{"formula": "rhombohedral HfP2S6", "sg": "R3, rhombohedral", "xc": "r2SCAN+rVV10", "mean on site force constant (Hf) [N/m]": 208, "mean on site force constant (P) [N/m]": 382, "mean on site force constant (S) [N/m]": 158}
{"formula": "monoclinic CsSiP2O7F", "sg": "P21, monoclinic", "xc": "DFT-r2SCAN", "mean on site force constant (Cs) [N/m]": 30, "mean on site force constant (Si) [N/m]": 511, "mean on site force constant (P) [N/m]": 1060, "mean on site force constant (O) [N/m]": 409, "mean on site force constant (F) [N/m]": 186}
{"formula": "CdCl2-type CdBr2", "sg": "R-3m", "xc": "r2SCAN+rVV10", "mean on site force constant (Cd) [N/m]": 75, "mean on site force constant (Br) [N/m]": 62}
{"formula": "trigonal Sr3TeS2", "sg": "P-3m1, trigonal", "xc": "r2SCAN+rVV10", "mean on site force constant (Sr) [N/m]": 77, "mean on site force constant (Te) [N/m]": 84, "mean on site force constant (S) [N/m]": 72}
{"formula": "triclinic Sr2CuH2Se4O12", "sg": "P-1, triclinic", "xc": "DFT-r2SCAN", "mean on site force constant (Sr) [N/m]": 101, "mean on site force constant (Cu) [N/m]": 229, "mean on site force constant (H) [N/m]": 248, "mean on site force constant (Se) [N/m]": 555, "mean on site force constant (O) [N/m]": 257}
{"formula": "rhombohedral Cr2BaK2O8", "sg": "R-3m, rhombohedral", "xc": "DFT-r2SCAN", "mean on site force constant (K) [N/m]": 39, "mean on site force constant (Ba) [N/m]": 82, "mean on site force constant (Cr) [N/m]": 1024, "mean on site force constant (O) [N/m]": 262}
{"formula": "monoclinic Sn2MnSr2O8", "sg": "C2/m, monoclinic", "xc": "r2SCAN+U", "mean on site force constant (Sr) [N/m]": 126, "mean on site force constant (Mn) [N/m]": 461, "mean on site force constant (Sn) [N/m]": 416, "mean on site force constant (O) [N/m]": 200}
{"formula": "rhombohedral GdKTe2", "sg": "R-3m, rhombohedral", "xc": "r2SCAN+rVV10", "mean on site force constant (K) [N/m]": 32, "mean on site force constant (Gd) [N/m]": 96, "mean on site force constant (Te) [N/m]": 74}
{"formula": "rhombohedral PtSr3O6", "sg": "R-3, rhombohedral", "xc": "DFT-r2SCAN", "mean on site force constant (Sr) [N/m]": 118, "mean on site force constant (Pt) [N/m]": 710, "mean on site force constant (O) [N/m]": 153}
{"formula": "monoclinic Cu2SiTe3", "sg": "Cc, monoclinic", "xc": "r2SCAN+rVV10", "mean on site force constant (Cu) [N/m]": 76, "mean on site force constant (Si) [N/m]": 161, "mean on site force constant (Te) [N/m]": 137}
{"formula": "tetragonal CuCsC2", "sg": "P42/mmc, tetragonal", "xc": "DFT-r2SCAN", "mean on site force constant (Cs) [N/m]": 24, "mean on site force constant (Cu) [N/m]": 197, "mean on site force constant (C) [N/m]": 550}
{"formula": "Sr2FeSbO6", "sg": "P21/c", "xc": "r2SCAN+U", "mean on site force constant (Sr) [N/m]": 107, "mean on site force constant (Fe) [N/m]": 230, "mean on site force constant (Sb) [N/m]": 596, "mean on site force constant (O) [N/m]": 184}
{"formula": "rhombohedral IrCaF6", "sg": "R-3, rhombohedral", "xc": "DFT-r2SCAN", "mean on site force constant (Ca) [N/m]": 132, "mean on site force constant (Ir) [N/m]": 822, "mean on site force constant (F) [N/m]": 126}
{"formula": "rhombohedral SiAsTe3", "sg": "R-3, rhombohedral", "xc": "r2SCAN+rVV10", "mean on site force constant (Si) [N/m]": 202, "mean on site force constant (As) [N/m]": 64, "mean on site force constant (Te) [N/m]": 90}
{"formula": "rhombohedral CaBaTe2", "sg": "R-3m, rhombohedral", "xc": "r2SCAN+rVV10", "mean on site force constant (Ba) [N/m]": 66, "mean on site force constant (Ca) [N/m]": 55, "mean on site force constant (Te) [N/m]": 64}
{"formula": "tetragonal LaYAs2O8", "sg": "I-4, tetragonal", "xc": "DFT-r2SCAN", "mean on site force constant (La) [N/m]": 218, "mean on site force constant (Y) [N/m]": 175, "mean on site force constant (As) [N/m]": 748, "mean on site force constant (O) [N/m]": 252}